Formula; Symmetry; System; Theory; Remark; Result
uncoated RuAl(110) substrate; -; ordered monolayer of the sulfonic acid C8H18O3S (R-SO3H → RSO3* + ½ H2, R = octyl), coverage 3.19 molecules nm⁻², 2 per surface cell; rev-vdW-DF2; "this kind of calculation missed its lab check; r2SCAN+rVV10's magnetism here may be an artefact; such tilts were far too large"; average tail tilt angle from the surface normal 57 degrees
h-BN; P63/mmc; O on N's site next to interstitial H, at the measured lattice, charge +1, spin 1/2, about Cs symmetry; PBEsol on HSE06 geometries; -; "integrated spin density summed over all B sites 0.14 electrons; integrated spin density summed over all H sites 0.31 electrons; integrated spin density summed over all N sites 0.51 electrons; integrated spin density summed over all O sites 0.04 electrons"
otherwise H-saturated Ge(110); -; "reaction GeCl2(g) → GeCl2* (addition to dangling bonds; the Ge atom bridges the two sites) at two bonded surface atoms (bare Ge and bare Ge), 1.36 nm² surface cell"; HSE06-D3(BJ)//r2SCAN+rVV10 with a ωB97M-V cluster correction; not checked against measurements; reaction energy relative to the separated reactants -0.77 eV
tetragonal SrTiO3; I4/mcm, tetragonal; Os_Ti, spin state with total moment 3 μB for defect charge +1 and 2 μB for defect charge 0; HSE; "depends on the cell's size; may include a distortion of the host itself"; "(1+/0) CTL above the VBM 2.60 eV; (1+/0) CTL below the CBM 0.76 eV"
Al0.75Sc0.25N:Si with compensating cation vacancies, layered hexagonal with the layers fixed flat, cation-site fractions 6.25% Si and 2.08% vacant; -; in-plane cell vectors of the wurtzite phase's (0001) plane scaled by 0% biaxial strain, one special quasi-random Al32Sc12Si3N48 cell; GGA-PBEsol; not checked against measurements; ΔE relative to the wurtzite film 243.8 meV per formula unit
the reaction Mo(acac)3(g) + 3/2 CH3CH(CH3)OH(g) → Mo(s) + 3/2 CH3C(CH3)O(g) + 6 C2H4(g) + 3 CO2(g); -; acac: acetylacetonate; optB88-vdW//rev-vdW-DF2; this method missed its lab check, putting depositions too far uphill; "ΔE_el for the reaction 5.70 eV; reaction free energy at 200 °C with each gas at 1 bar -0.95 eV; reaction free energy at 300 °C with each gas at 1 bar -2.20 eV; reaction free energy at 400 °C with each gas at 1 bar -3.44 eV"
amorphous oxide of Ga and Zn in the atomic ratio 1:1; -; "Ga atom (neighbours O at 1.82, 1.90, 1.98 and 2.25 Å; H at 1.67 Å; nearest metal Zn at 2.87 Å; 1.67 Å from the defect) at an O vacancy holding two H (charge 0; as two H on metals; the missing O was bonded to 2 Ga and 1 Zn; nearest metals Ga at 1.8 Å, Zn at 2.0 Å, Zn at 3.0 Å, Zn at 3.1 Å and Ga at 3.2 Å)"; HSE06 ΔSCF on r2SCAN geometries; "not checked against measurements; a learned potential made the glass; includes a lasting rearrangement of the glass"; core-electron binding energy shift ΔCEBE of Ga 2p from the Ga mean in the defect-free film 0.40 eV
Si(111) surface capped with one H per outermost atom and then modified by adding HF at an areal density of 3.5 nm⁻²; -; recoil ejection of H from the surface, H knocked outward at 0° to the surface normal, no atom higher, 1 H-Si bond to the substrate, 1.15 nm² supercell at 0 K; r2SCAN molecular dynamics; this method missed its lab check on differences between elements' cohesive energies; "min. recoil energy required for ejection 4.39 eV; E_th(recoil)/E_removal(frozen atoms) 1.14"
Ru(0001), with a full layer of H in fcc hollows; -; "surface Ru atom (bonded to 4 H and 9 Ru, and to Si of the adsorbate; 0.3 Å above the adsorbate-free surface's top heavy atom; one of 2 alike) beside intact adsorbed SiH2(NHtBu)2, coverage 0.63 per nm²"; RPBE ΔSCF on r2SCAN+rVV10 geometries; "its lab check passed, but had no case like this; at best metastable, as a reacted form is lower"; "E_B(Ru 3d5/2) (E_F = 0, calibrated to one experimental line) 279.95 eV; Ru 3d5/2 binding energy shift relative to the substrate peak -0.05 eV"
adlayer of AlCl on Al/Cu-terminated η2-CuAl(001) (axes b < c < a); -; surface cell area 1.23 nm²; r2SCAN+rVV10//rev-vdW-DF2; not checked against measurements; "adsorption energy per adsorbate averaged over the adlayer, 0.8 per square nanometre, negative if bound -2.16 eV; adsorption energy per adsorbate averaged over the adlayer, 1.6 per square nanometre, negative if bound -2.48 eV; adsorption energy per adsorbate averaged over the adlayer, 2.4 per square nanometre, negative if bound -2.49 eV; adsorption energy per adsorbate averaged over the adlayer, 3.2 per square nanometre, negative if bound -2.52 eV; adsorption energy per adsorbate averaged over the adlayer, 4.1 per square nanometre, negative if bound -2.53 eV; adsorption energy per adsorbate averaged over the adlayer, 5.7 per square nanometre, negative if bound -2.50 eV"
reaction HF + Ge(GeH3)3(OGeH3) → GeF(GeH3)3 + GeH3(OH) in aqueous solution; -; 1 M in pure H2O, no dissociation, no explicit solvent waters; PBE0-D3(BJ)/SMD//B3LYP-D4; "checked against only a few measurements; the continuum hydrates HF too weakly"; ΔG_rxn at 25 °C -34.3 kJ/mol
cubic ordered Ga0.875Al0.125As; F-43m, cubic; Sn_As, ordered-alloy host, Wyckoff position 16e, coordinated by 4 Ga atoms (mean bond length 2.46 Å); DD-RSH-CAM; this charge state isn't settled; "Sn–Ga nearest-neighbour bond length for charge +1 2.56 Å; displacement of Sn from the lattice site in charge state +1 0.04 Å"
cubic TiC; Fm-3m, cubic; Na diffusion via vacancies, substitutional on the Ti site, paired with V_Ti; optB86b-vdW on r2SCAN geometries; "not checked against measurements; a lower path may be missing; activation energies built on it missed their lab check"; "activation energy for migration in three dimensions 4.71 eV; E_saddle,max (solute hops) − E_min (solute–vacancy pair) 4.71 eV"
cubic GaP; -; As_Ga, defect charge of +2; r²SCAN; "such values missed their lab check, which had only other elements; metastable, as the same atoms form a lower defect; one k-point can split like atoms by about 0.3 eV"; "P 2p binding-energy shift from the defect-free crystal in the initial-state approximation (average of 4 atoms 2.4 Å from the defect center) 1.50 eV; Ga 2p binding-energy shift from the defect-free crystal in the initial-state approximation (average of 11 atoms 3.9 Å from the defect center) 0.67 eV"
the aqueous cleavage of the Ge-O bond of GeF3-OSiH3 (a cluster model of SiGe's oxide) by HF; -; 3 further explicit waters, etchant at 1 mol/L, associative path; ωB97M-V/SMD//B3LYP-D4; "this method missed its lab check; no saddle was found, so a constrained structure stands in for it"; electronic energy of TS1 (Ge–F bond formation and 2 H transfers) relative to the separated reactants -23.1 kJ/mol
rock-salt TaC; -; Pt_Ta; r²SCAN; not checked against measurements; "trace of the relaxation volume tensor 1.2 Å^3; slope of the defect formation energy versus biaxial strain in the (001) plane (tensile positive) -41 meV/%; strain coefficient of the formation energy for uniaxial stress along [100], tension positive -17 meV/%"
an extra Ga atom in amorphous WO3; -; charge +3, mean over cells; r²SCAN; "a learned potential made the glass; a saddle is unconfirmed"; "Bader net charge q_B of Ga at the top of the migration barrier 1.99 e; net spin moment at the transition state of migration 0.0 μ_B; minimum Ga–neighbour separation at the saddle point of the migration path 1.78 Å; strain energy of the glass at the transition state of migration 5.68 eV"
ordered Hf0.5Zr0.5O2; Pc, monoclinic; H_i–Ti_Hf, polar orthorhombic phase, Hf and Zr in alternate (001) planes, charge 0, spin 1/2, about C1 symmetry, nucleus: Zr with 7 O at 2.04 to 2.26 Å, 3.33 Å from the atom with the most spin; DD-PBE0 on HSE06 geometries; "hardly checked against measurements for such a metal; the isotropic part lacks core polarization"; Zr-91 spin-dipolar hyperfine constant A_dip (A∥ = A_iso + 2A_dip) 0.20 MHz
adsorbate-free (100) surface of Si0.5Ge0.5 with p(2×2)-ordered tilted dimers; -; "O atom (bonded to 2 Si of the surface; one of 3 alike) of reacted O3 (split into 3 × O (on Si)), 0.82 nm⁻² coverage"; r2SCAN on r2SCAN+rVV10 geometries; "one random arrangement of the alloy; other products may be lower"; "initial-state Bader charge of O (no core hole) -1.66 e; Bader atomic charge q(O) in the core-hole final state, hole charge counted -0.99 e; increase in the adsorbate's Bader electron population with the core hole (an overestimate of the charge transfer) 0.33; range of initial-state O 1s core-level shifts among like atoms (max − min) 0.43 eV"
InAlP2; P-4m2; N on P's site; r²SCAN; -; "nitrogen Bader net charge at a total defect charge of 0 -2.01 e; nitrogen Bader net charge at a total defect charge of -2 -2.14 e"
3-atom Nb cluster on bare C54 TiSi2, (001) face; -; energetically lowest form found, including reactive binding to the surface; GGA-PBEsol; "the same calculation in r2SCAN+rVV10 missed its lab check; may include a change of the surface itself; it reacts with the surface, and a lower structure may well be missing; the program warned about an electronic state; the thin slab distorts; the surface is metastable, as it has a lower form"; cohesive energy per atom of the adsorbed cluster, including its bonding to the surface, vs. free atoms (positive = bound) 7.67 eV
exit-channel complex of the gas-phase W(CH3)3Cl3 + Al(CH3)3 → W(CH3)4Cl2 + Al(CH3)2Cl ligand exchange; -; multiplicity = 1; r2SCAN-D4//ωB97X-D3(BJ); not checked against measurements; ΔH(298 K) relative to separated reactants -124.4 kJ/mol
amorphous In-Zn oxide (In:Zn = 1:2); -; O atom (neighbours Zn at 1.92 Å (which has 4 O), Zn at 1.98 Å (5 O), In at 2.07 Å (6 O)), defect-free, quenched sample 3, 1 eV broadening, energy scale calibrated to ZnO's measured peak; r2SCAN with a full core hole; "not checked against measurements; a learned potential made the glass"; "O K-edge σ_abs at peak 1 of 3 1.22 Mb; O K-edge absorption cross section at the 2nd of 3 peaks 0.59 Mb; σ_peak (O K-edge XAS, peak 3 of 3) 0.49 Mb"
In-Ga-Zn oxide (amorphous, 1:3:6 metal atomic ratio); -; "O vacancy holding one H (charge 0; as H on metal; the missing O was bonded to 1 Ga and 3 Zn; nearest metals Zn at 1.5 Å, Zn at 1.9 Å, Zn at 2.3 Å, Ga at 2.5 Å and In at 3.6 Å)"; HSE; "not checked against measurements; a learned potential made the glass; it may ionize in a larger cell"; relative energy referenced to the average of the two adjacent charge states (if positive, not stable at any Fermi level) 1.10 eV